{"formula": "LaNiO4", "sg": "P-1, no. 2", "case": "-1% axial strain in the [001] direction", "xc": "DFT (PBEsol)", "electronic density of states near the Fermi level (within about 0.2 eV) [states/eV per atom]": 0.518, "spin polarization P close to the Fermi level [%]": -79.60, "maximum atom-resolved spin moment [μB]": 0.517, "energy difference ΔE with respect to the unstrained lattice [meV per atom]": 0.344, "axial stress under uniaxial loading (tensile positive) [GPa]": -0.841}
{"formula": "alpha-O", "sg": "C2/m", "xc": "HSE03", "net magnetic moment μ [Bohr magnetons per atom]": 1.00}
{"formula": "SrLa2ZrO6", "sg": "R-3, no. 148", "xc": "HSE06 hybrid DFT", "calculated electronic band gap [eV]": 5.46}
{"formula": "Cd2Mg3ZnS6", "sg": "Cm, no. 8", "xc": "r2SCAN meta-GGA", "average volume per atom [Å^3/atom]": 23.0}
{"formula": "Hf2N2O", "sg": "I4/mmm, no. 139", "xc": "DD-r2SCANH", "calculated min. direct gap [eV]": 4.086}
{"formula": "TaNiGa", "sg": "P-6m2, no. 187", "xc": "DFT (PBEsol)", "C13 [GPa]": 128.8, "C33 [GPa]": 310.3, "C44 [GPa]": 89.39, "νH": 0.296, "longitudinal wave velocity of the polycrystalline aggregate [km s⁻¹]": 5.166, "polycrystalline transverse sound velocity [km s⁻¹]": 2.781}
{"formula": "HfNiSi", "sg": "P4/nmm, no. 129", "xc": "HSE06 hybrid DFT", "remark": "without LO-TO splitting", "highest optical phonon frequency at Γ [cm-1]": 382}
{"formula": "LiHgBiF6", "sg": "P3, no. 143", "case": "-0.5% axial strain in the [0001] direction", "xc": "HSE06 hybrid DFT", "calculated electronic band gap [eV]": 4.73}